When the band of the Si-H stretch of SiH2 bonded to two Si (4 modes per cell) at the reacting site before the step H* + H* → H2(g) (with one atom from each of two neighbouring top atoms that aren't dimerised (SiH-H and SiH-H); each site atom also has an outer H) on H-passivated Si(001)-2×1 (2.4 nm² cell) is calculated with rev-vdW-DF2, the bond length averaged over the stretching bonds is 1.501 angstrom.
We ran rev-vdW-DF2 on the band of the O-H stretch of OH bonded to two Al (the lower in wavenumber of 2 such; 2 modes per cell) at the reacting site before the step O-H* + Hf(OMe)4 → O-Hf(OMe)3* + MeOH on hydroxylated α-Al2O3(0001), with 15.3 bridging OH per nm² (1.4 nm² cell) and found that its bond length averaged over the stretching bonds is 0.972 angstrom.
When the band of the O-H stretch of hydrogen-bonded OH bonded to Si (the 2nd highest in wavenumber of 3 such; one mode per cell) at the reacting site before the step O-H* + O-Hf(C5H5)(NMe2)2* → (O)2Hf(C5H5)(NMe2)* + HNMe2 (earlier: HfCp(NMe2)3 binds at O-H and loses NMe2 as HNMe2) on amorphous SiO2 surface with 4.1 OH groups per nm² (1.5 nm² cell) is calculated with DFT (PBEsol) (remark: one small patch, and a learned potential made the glass), the bond length averaged over the stretching bonds is 1.001 angstrom.
We ran rev-vdW-DF2 on the band of the antisymmetric N-C stretch of CH3 bonded to N (mixed with the skeletal bend at Si bonded to two C and two N; rock of CH3 bonded to N; one mode per cell) at the reacting site after the step N-H* + SiMe3(NMe2) → N-SiMe2(NMe2)* + CH4 on (0001) surface of β-Si3N4 bearing 6.0 NH2 and 6.0 NH per square nanometer (1.5 nm² cell) (remark: the product may have lower forms) and found that its bond length averaged over the stretching bonds is 1.457 angstrom.
We ran r2SCAN+rVV10 on the band of the Si-H stretch of SiH3 bonded to Si (the lower in wavenumber of 2 such; one mode per cell) at the reacting site after the step Si2H6(g) → Si2H5* + H* (at the two atoms of one dimer (bare Si and bare Si)) on clean Si0.25Ge0.75(001)-2×1 (2.5 nm² cell) (remark: the product may have lower forms) and found that its bond length averaged over the stretching bonds is 1.513 angstrom and its longitudinal Cartesian force constant between the bonded atoms is 13.2 eV/Å².
When the band of the O-H stretch of hydrogen-bonded OH2 bonded to Al (the 5th highest in wavenumber of 6 such; one mode per cell) on OH/H2O-terminated AlN(0001) (3:1 ratio, all surface Al atoms capped) (1.0 nm² cell) is calculated with r2SCAN+rVV10 (remark: the slab has an unscreened polarization field), the bond length averaged over the stretching bonds is 1.026 angstrom and the H···O hydrogen-bond length is 1.62 angstrom.
When the band of the antisymmetric Si-H stretch of SiH2 bonded to Ge and Si (one mode per cell) at the reacting site after the step Si2H6(g) → Si2H5* + H* (at neighbouring atoms of two dimers in one row (bare Ge and bare Ge)) on adsorbate-free Ge(001)-(2x1) (2.6 nm² cell) is calculated with r2SCAN+rVV10 (remark: the product may have lower forms), the bond length averaged over the stretching bonds is 1.486 angstrom and the longitudinal Cartesian force constant between the bonded atoms is 16.6 eV/Å².
When the band of the O-H stretch of OH bonded to three In (3 modes per cell) on hydroxylated bixbyite In2O3(111), with 3.4 bridging OH per nm² (1.8 nm² cell) is calculated with rev-vdW-DF2, the bond length averaged over the stretching bonds is 0.974 angstrom.